strontium silver zinc silicide SrAgZnSi$_{2}$ in I$\bar{4}$m2, tetragonal, (100) facet, 6.4 Å film; r2SCAN; surface formation energy 1.1 J/m^2
niobium platinum silicide NbPtSi in Pnma, orthorhombic, (110) facet, 6.6 Å film; r2SCAN; surface formation energy 2.3 J/m^2
barium lanthanum sulfide Ba$_{3}$LaS$_{4}$ in P2/c, monoclinic, (110) facet, 11.1 Å film; PBEsol; surface formation energy 0.6 J/m^2
Ca3STe2 in P-3m1, (11-20) surface, 8.6 Å film; LDA (remark: doubtful: it includes the strain energy of another functional's geometry); surface formation energy 0.8 J/m^2
Ca-Ni-Cu compound CaNi$_{2}$Cu$_{4}$ in I4/mmm, tetragonal, (101) facet, 7.6 Å film; r2SCAN; surface formation energy 1.7 J/m^2
CrNiN2 in I-42d, (110) surface, 7.6 Å film; SevenNet-l3i5 (machine-learned potential); surface formation energy 1.1 J/m^2
Sr5Ga2 in C2/c, (001) surface, 4.0 Å film; PBEsol; surface formation energy 0.5 J/m^2
sodium iron hydride NaFeH$_{3}$ in P6$_{3}$/mmc, hexagonal, (11$\bar{2}$0) facet, 5.0 Å film; r2SCAN (remark: doubtful: it includes the strain energy of another functional's geometry); surface formation energy 0.4 J/m^2
Zr2MoGe6 in C222, (001) surface, 6.9 Å film; PET-OMAD-S (machine-learned potential); surface formation energy 1.5 J/m^2
Mg-Ag-Cu compound Mg$_{4}$AgCu in I422, tetragonal, (100) facet, 13.0 Å film; PBEsol; surface formation energy 1.1 J/m^2
Zr3Fe2Cu in P4/mmm, (110) surface, 8.8 Å film; HSE06 (remark: doubtful: it includes the strain energy of another functional's geometry); surface formation energy 2.1 J/m^2
(110) Ti$_{3}$SiO surface in Cmcm, orthorhombic, 6.0 Å film; LDA (remark: doubtful: it includes the strain energy of another functional's geometry); surface formation energy 2.5 J/m^2
calcium copper gallium germanide CaCu$_{2}$GaGe in Imm2, orthorhombic, (100) facet, 12.0 Å film; optB88-vdW (remark: doubtful: it includes the strain energy of another functional's geometry); surface formation energy 1.1 J/m^2
Y2ScRh3 in P4/mmm, (101) surface, 9.4 Å film; PBEsol; surface formation energy 1.9 J/m^2
Ca-Pd-Bi compound CaPdBi in Pnma, orthorhombic, (100) facet, 3.7 Å film; r2SCAN; surface formation energy 0.8 J/m^2
Ti-Mo compound TiMo in Pmmn, orthorhombic, (100) facet, 6.6 Å film; PET-OMat-S (machine-learned potential); surface formation energy 2.1 J/m^2
(001) NaCl-type PuSb surface, 12.3 Å film; SevenNet-l3i5 (machine-learned potential); surface formation energy 0.2 J/m^2
Au-Cu-Ga compound Au$_{4}$CuGa in Cmmm, orthorhombic, (010) facet, 16.3 Å film; vdW-DF-C09 (remark: doubtful: it includes the strain energy of another functional's geometry); surface formation energy 1.3 J/m^2
lanthanum yttrium antimonide LaY$_{5}$Sb$_{6}$ in C2/m, monoclinic, (010) facet, 6.5 Å film; PBEsol; surface formation energy 1.2 J/m^2
La-Au compound La$_{5}$Au in P4/mmm, tetragonal, (110) facet, 10.5 Å film; SevenNet-0 (machine-learned potential); surface formation energy 0.5 J/m^2
Mg-Pd-Au compound MgPdAu$_{6}$ in I4/mmm, tetragonal, (100) facet, 8.0 Å film; PBEsol; surface formation energy 1.3 J/m^2
Ge3C2 in Imm2, (110) surface, 8.1 Å film; r2SCAN; surface formation energy 1.8 J/m^2
ruthenium boride RuB in Immm, orthorhombic, (010) facet, 12.3 Å film; vdW-DF3-opt2 (remark: doubtful: it includes the strain energy of another functional's geometry); surface formation energy 3.4 J/m^2
GeSiN2O in Cc, (010) surface, 11.3 Å film; LDA (remark: doubtful: it includes the strain energy of another functional's geometry); surface formation energy 2.1 J/m^2
(001) PdAsS surface in P2$_{1}$3, cubic, 8.9 Å film; r2SCAN; surface formation energy 0.5 J/m^2
Hf4RhIn in P4/mmm, (110) surface, 9.1 Å film; PBEsol; surface formation energy 1.9 J/m^2
Y-Co-Zn compound Y$_{2}$CoZn in Fm$\bar{3}$m, cubic, (110) facet, 12.0 Å film; MACE-MPA-0 (machine-learned potential); surface formation energy 1.0 J/m^2
Y-Ni-Zn compound Y$_{2}$NiZn in Fm$\bar{3}$m, cubic, (110) facet, 7.3 Å film; SevenNet-l3i5 (machine-learned potential); surface formation energy 0.7 J/m^2
silver indium gallium telluride Ag$_{2}$InGaTe$_{4}$ in I$\bar{4}$2m, tetragonal, (100) facet, 6.3 Å film; PBEsol; surface formation energy 0.4 J/m^2
NiGe4 in P4/nbm, (101) surface, 7.6 Å film; HSE06 (remark: doubtful: it includes the strain energy of another functional's geometry); surface formation energy 0.5 J/m^2
yttrium scandium oxide YScO$_{3}$ in R$\bar{3}$, rhombohedral, (10$\bar{1}$1) facet, 4.5 Å film; r2SCAN; surface formation energy 1.5 J/m^2
Co-Pd-Ni compound CoPdNi$_{2}$ in P4/mmm, tetragonal, (110) facet, 7.3 Å film; PBEsol; surface formation energy 2.3 J/m^2